Computed values

We ran PBE on Mo3Ru3P2 in Pm and found that its density of states N(E) averaged over approximately EF ± 0.2 eV is 0.730 states/eV per atom.

We ran PBE on hexagonal MoP in P-6m2, #187 (-1% isotropic strain within the (0001) plane) and found that its density of states N(E) averaged over approximately EF ± 0.2 eV is 0.393 states/eV per atom, its mean Fermi velocity ⟨vF⟩ is 6.151 10⁵ m/s, its strain energy Es is 3.566 meV per atom and its mean in-plane stress (negative in compression) is -3.767 GPa.

When orthorhombic CoHfSi2 in Pmmm, #47 (constrained to the HfTiSi2 lattice) is calculated with r²SCAN, the density of states N(E) averaged over approximately EF ± 0.2 eV is 0.599 states/eV per atom, the mean Fermi velocity ⟨vF⟩ is 4.285 10⁵ m/s, the near-EF spin polarization is -42.19 % and the maximum local spin moment is 1.580 μB.

We ran PBEsol on trigonal PtMo2Se2Te4 in P3m1, #156 and found that its density of states N(E) averaged over approximately EF ± 0.2 eV is 0.456 states/eV per atom.

We ran revPBE on tetragonal Zn2Ag2Sr in I4/mmm, #139 (remark: doubtful: it relaxed to a cell whose proportions differ from the given one's by over 8%) and found that its density of states N(E) averaged over approximately EF ± 0.2 eV is 0.468 states/eV per atom.

We ran PBE+D3(BJ) on rhombohedral Ga2Te3 in R-3m, #166 and found that its density of states N(E) averaged over approximately EF ± 0.2 eV is 0.345 states/eV per atom.

When orthorhombic SnIn3Ag3Sb in Pmm2, #25 is calculated with PBEsol, the density of states N(E) averaged over approximately EF ± 0.2 eV is 0.371 states/eV per atom.

When rhombohedral Bi4TeSe3 in R-3m, #166 (+1% isotropic strain within the (0001) plane) is calculated with LDA, the density of states N(E) averaged over approximately EF ± 0.2 eV is 0.531 states/eV per atom, the strain energy Es is 1.491 meV per atom and the mean in-plane stress (negative in compression) is 0.884 GPa.

When Heusler GaMnCo2 (under uniaxial strain of +4.5% in the [110] direction) is calculated with PBE, the density of states N(E) averaged over approximately EF ± 0.2 eV is 0.574 states/eV per atom, the mean Fermi velocity ⟨vF⟩ is 1.921 10⁵ m/s, the near-EF spin polarization is 70.69 % and the maximum local spin moment is 2.682 μB. Experimentally, unstrained GaMnCo2 (L21, Fm-3m) has an ordered moment of 3 μB (for Mn).

When C54 TiSi2 (+3% isotropic strain within the (001) plane) is calculated with PBEsol, the density of states N(E) averaged over approximately EF ± 0.2 eV is 0.361 states/eV per atom, the strain energy Es is 23.45 meV per atom and the mean in-plane stress (negative in compression) is 8.691 GPa.

We ran LDA on trigonal Si3CGe2 in P3m1, #156 and found that its density of states N(E) averaged over approximately EF ± 0.2 eV is 0.133 states/eV per atom.

When trigonal HfCuN2 in P3m1, #156 (under uniaxial strain of -3% in the [0001] direction) is calculated with PBE, the density of states N(E) averaged over approximately EF ± 0.2 eV is 0.871 states/eV per atom, the mean Fermi velocity ⟨vF⟩ is 2.491 10⁵ m/s, the strain energy Es is 9.806 meV per atom and the stress along the uniaxial loading direction (positive for tension) is -8.496 GPa.

When cubic CdTm in Pm-3m, #221 (constrained to the TmZn lattice) is calculated with RPBE (remark: doubtful), the density of states N(E) averaged over approximately EF ± 0.2 eV is 4.380 states/eV per atom.

When FeCoPtNi in Pmmm (+3.6% shear strain between [001] and [010]) is calculated with PBEsol, the density of states N(E) averaged over approximately EF ± 0.2 eV is 0.724 states/eV per atom, the near-EF spin polarization is -41.27 %, the maximum local spin moment is 2.843 μB, the strain energy Es is 7.606 meV per atom and the shear component of the stress tensor is 5.577 GPa.

When MgLiSn in F-43m (+2% uniaxial strain along [111]) is calculated with SCAN, the density of states N(E) averaged over approximately EF ± 0.2 eV is 0.413 states/eV per atom, the mean Fermi velocity ⟨vF⟩ is 8.725 10⁵ m/s, the strain energy Es is 1.210 meV per atom and the stress along the uniaxial loading direction (positive for tension) is 0.899 GPa.

We ran rSCAN on orthorhombic SiSn in Pmm2, #25 (remark: doubtful) and found that its density of states N(E) averaged over approximately EF ± 0.2 eV is 0.043 states/eV per atom.

We ran PBE on rhombohedral ZnAg2Li4Ge in R3m, #160 (under uniaxial strain of -0.75% in the [0001] direction) and found that its density of states N(E) averaged over approximately EF ± 0.2 eV is 0.251 states/eV per atom.

When NbTiSi2 in Cmmm is calculated with PBE (remark: doubtful), the density of states N(E) averaged over approximately EF ± 0.2 eV is 0.516 states/eV per atom.

When tetragonal NbLi2Se2 in P-4m2, #115 (+2.4% isotropic strain within the (001) plane) is calculated with WC, the density of states N(E) averaged over approximately EF ± 0.2 eV is 0.807 states/eV per atom.

We ran WC on trigonal MgCuNi in P3m1, #156 and found that its density of states N(E) averaged over approximately EF ± 0.2 eV is 0.606 states/eV per atom.

When orthorhombic Sn2Au3Pd3 in Pmm2, #25 (constrained to the Pd3Cu3Sn2 lattice) is calculated with PBE, the density of states N(E) averaged over approximately EF ± 0.2 eV is 0.359 states/eV per atom.

We ran vdW-DF on hexagonal Ru3LaSi2 in P6/mmm, #191 and found that its density of states N(E) averaged over approximately EF ± 0.2 eV is 0.987 states/eV per atom.

We ran LDA on monoclinic CoRu in Pm, #6 and found that its density of states N(E) averaged over approximately EF ± 0.2 eV is 1.395 states/eV per atom, its near-EF spin polarization is -2.67 % and its maximum local spin moment is 1.119 μB.

When rhombohedral BiAg2PO6 in R3, #146 (under uniaxial strain of +2.4% in the [0001] direction) is calculated with LDA (remark: doubtful), the density of states N(E) averaged over approximately EF ± 0.2 eV is 0.168 states/eV per atom.